Calculated properties

Compound, Space group, Case, Theory, Remark, Result
LiMgPdSn-type TiFeCoAl(111), -, no spin, r2SCAN+rVV10, may be polar, surface energy per unit area 3.7 J/m^2
Sc2SiS, I41/amd, "temperature: 300, mass of: S, mass: 80.0", "Boltzmann equation in the hybrid HSE06, with S's mass set to 80", "without scattering by electrons; metallic, and in good metals electrons carry most of the heat; the lattice part leaves out scattering by electrons, so may be too high", "lattice thermal conductivity along the b axis at 300 K from the Boltzmann transport equation in HSE06 with the atomic mass of one element changed 25.45 W m⁻¹ K⁻¹; c-axis κL at 300 K (HSE06, phonon BTE, one element's mass modified) 16.85 W m⁻¹ K⁻¹"
intermetallic Ag8Sn3, C2/m, -, r2SCAN, -, modulus of elasticity in shear 18 GPa; tensile modulus 52 GPa
AgInSnS4 (silver indium tin sulfide), Imma, -, r2SCAN+rVV10, -, net spin moment 0.0 μ_B/atom
LiAlS2 (lithium aluminum disulfide), I-42d, -, Slack's formula on r2SCAN's elastic constants, -, lattice thermal conductivity estimated with the Slack equation at 300 K 4.4 W m⁻¹ K⁻¹
Cd6SbO8, Fm-3m, -, "Meep, on r2SCAN", -, extinction ratio of the wire-grid polariser at a wavelength of 365 nm 0.7 dB; wire-grid transmittance T at λ = 365 nm 94 %
intermetallic LiBa2Sn6, P-3m1, -, r2SCAN, -, bulk resistivity at room temperature 53 micro-ohm cm
Bi2 Cl1 Cu1 Se3, C2/m, "temperature: 900, bands: hse06, carriers: electrons, doping: 19", "AMSET without the carriers' screening of phonons (r2SCAN's bands fitted to HSE06's, with spin-orbit coupling)", -, "μe (AMSET, 900 K) 8 cm² V⁻¹ s⁻¹; μe (AMSET, 900 K, second-best axis) 8 cm² V⁻¹ s⁻¹; ratio of POP to total scattering rate for electrons in the pristine crystal at T = 900 K 95 %; 1/τ_POP (electrons, pure crystal, 900 K) 352.7 per ps; AMSET carrier mobility at an n-type doping level of 10¹⁹ cm⁻³ and T = 900 K 8 cm² V⁻¹ s⁻¹; AMSET n-type conductivity at 900 K for n = 10¹⁹ cm⁻³ 13 S/cm"
Ag6CrCl12 (silver chromium chloride), R-3, -, r2SCAN+rVV10, the magnetic order is undecided, net spin moment 0.1 μ_B/atom
Ba2YF7 (barium yttrium fluoride), C2/c, -, r2SCAN0, -, static k value 12
KCu3As2 (potassium copper arsenide), C2/m, -, r2SCAN+rVV10, -, mean atomic volume 18 Å^3/atom
Hf5B6 (hafnium boride), Cmmm, -, r2SCAN, -, formation energy -0.9 eV per atom
Se3 Sn4 Te1, Pm, -, Boltzmann equation in r2SCAN+rVV10, -, ratio of coherence conductivity κc to total lattice thermal conductivity κL at 300 K (BTE with the r2SCAN functional) 6.21 %; max/min LTC anisotropy at 300 K (DFT-r2SCAN + BTE) 3.86; minimum over directions of the lattice thermal conductivity (LTC) at 300 K using r²SCAN with a dispersion correction 0.578 W m⁻¹ K⁻¹; average frequency-normalised phonon broadening at 300 K from r2SCAN including dispersion interactions 2.0 %; Tr(κL)/3 at 300 K from DFT (r2SCAN) and the Boltzmann transport equation 1.27 W m⁻¹ K⁻¹
Cu2 O2 S2 Sr2 Zn1(105), I4/mmm, -, r2SCAN, -, surface energy per unit area 0.7 J/m^2
Sc2Rh3Ge5 (scandium rhodium germanide), C2/c, -, PBEsol, -, increase in Raman shift of the highest-energy Raman-allowed mode under a linear compression of 1% 18.0 cm^-1
HfOs, Pm-3m, (211) surface, r2SCAN, -, electron work function 3.6 eV
Ag2 S4 Si1 Sr1, I222, -, r2SCAN, -, modulus of elasticity in shear 20 GPa; tensile modulus 52 GPa
VTe4, P4/mcc, -, r2SCAN+rVV10, -, volumetric mass density 6.32 g/cm³; formation energy with respect to competing phases 88 meV atom⁻¹; crystal binding energy relative to isolated atoms 3.20 eV per atom
intermetallic TaW3, Immm, -, r2SCAN+rVV10, -, net spin moment 0.0 μ_B/atom
NaCu6ScO8 (sodium copper scandium oxide), Pm-3, -, HSE06, -, highest Γ-point phonon frequency without LO–TO splitting (HSE06) 634 cm^-1; HSE06 IIR of the most intense line 4104 km/mol per formula unit; total IR intensity per unit volume (HSE06) 49.46 km/mol per Å³; HSE06 IR intensity ratio I_max/ΣI 50 %; wavenumber of the most intense infrared band calculated with HSE06 549 cm^-1
ν-dysprosium borate, P-1, -, "r2SCAN, of the electrons alone, at long wavelengths", -, refractive index 1.843; optical anisotropy Δn 0.118
Sr2Pd, Pnma, -, "r2SCAN+rVV10, from the Fermi surface", -, average plasma frequency ωp 2.13 eV
HfTi2N (hafnium titanium nitride), Cmmm, -, "Eliashberg theory (on r2SCAN's linear response, with PBEsol's spin-orbit correction)", -, "r2SCAN electronic specific heat coefficient γ, including any spin-orbit correction 4.58 mJ/(mol K²); superconducting transition temperature from anisotropic Eliashberg theory in r2SCAN, including any correction for spin-orbit coupling 0.0 K; electron-phonon coupling constant 0.24; isotropic Migdal–Eliashberg critical temperature 0.0 K; λ⟨ω²⟩ (r2SCAN, with any SOC correction) 320 meV²; logarithmic average phonon frequency ω_log in r2SCAN, including any spin-orbit correction 26.4 meV"
InAl2N3 (indium aluminum nitride), Cmc21, -, r2SCAN, -, "phononic thermal conductivity κph parallel to the crystallographic a axis at 300 K from the BTE at the r2SCAN level 61.09 W m⁻¹ K⁻¹; κL along b at 300 K (r2SCAN, phonon BTE) 65.11 W m⁻¹ K⁻¹; c-axis κ_lat at 300 K from first-principles Boltzmann transport (r²SCAN) 64.85 W m⁻¹ K⁻¹; phonon mean free path at 50% cumulative lattice thermal conductivity at 300 K (BTE, r2SCAN) 784.2 nm; mean κ_lat at 300 K with no phonon–isotope scattering (r2SCAN phonon BTE) 63.88 W m⁻¹ K⁻¹; relative weight of four-phonon processes in the scattering of heat-conducting phonons at 300 K (r2SCAN Boltzmann transport) 3.0 %"
rh-indium oxide, -, -, strained cells' stresses (r2SCAN), -, P-wave modulus (AMSET input) 268 GPa
ZnRuO4 (zinc ruthenium oxide), P2/c, -, Boltzmann equation in r2SCAN, without scattering by spins, max/min LTC anisotropy at 300 K (DFT-r2SCAN + BTE) 2.16; minimum over directions of the lattice thermal conductivity κl at 300 K from r2SCAN Boltzmann transport 3.49 W m⁻¹ K⁻¹; r2SCAN direction-averaged lattice thermal conductivity κL at 300 K 5.1 W m⁻¹ K⁻¹
intermetallic ThPt2, I4/mmm, -, r2SCAN, -, modulus of elasticity in shear 66 GPa; tensile modulus 175 GPa
Ca2BiO4, Pbam, -, "Meep, on r2SCAN", -, extinction ratio of the wire-grid polariser at a wavelength of 248 nm 13.6 dB; wire-grid transmittance T at λ = 248 nm 62 %
intermetallic AgCd7(0001), P-6m2, -, PBEsol, -, surface energy per unit area 0.5 J/m^2
ThNCl (thorium nitride chloride), P4/nmm, -, r2SCAN, without LO-TO splitting, highest-frequency Γ mode without LO–TO splitting 572 cm^-1
RbCu3Se2 (rubidium copper selenide), P-3m1, -, "AMSET without the carriers' screening of phonons (r2SCAN's bands fitted to HSE06's, with spin-orbit coupling)", -, "ratio of POP to total scattering rate for electrons in the pristine crystal at T = 600 K 98 %; n-type power factor anisotropy at 600 K (AMSET, best-axis peak over worst-axis value at the same doping) 1.9; maximum n-type power factor along the best axis at 600 K (AMSET) 15.2 μW/(cm K²); AMSET n-type conductivity at 600 K for n = 10¹⁹ cm⁻³ 18 S/cm; AMSET carrier mobility at an n-type doping level of 10¹⁹ cm⁻³ and T = 600 K 11 cm² V⁻¹ s⁻¹"
BeGa2O4 (beryllium gallium oxide), Pnma, temperature: 300, "Boltzmann equation in PET-OMat, on a structure that the potential relaxed and DFT didn't", -, "average lattice thermal conductivity at 300 K from the Boltzmann transport equation with a machine-learned potential 8.00 W m⁻¹ K⁻¹; highest principal lattice thermal conductivity at 300 K from the Peierls–Boltzmann equation with a machine-learned force field 10.27 W m⁻¹ K⁻¹; LTC in the most thermally resistive direction at 300 K from the phonon Boltzmann equation with MLIP force constants 5.39 W m⁻¹ K⁻¹; lattice thermal conductivity anisotropy ratio κ_max/κ_min at 300 K (BTE, machine-learned potential) 1.91; isotropic average of κl at 300 K in the absence of isotopic disorder (MLFF-based Boltzmann transport calculation) 8.05 W m⁻¹ K⁻¹; mean relative phonon linewidth at 300 K (BTE, machine-learning potential) 1.80 %"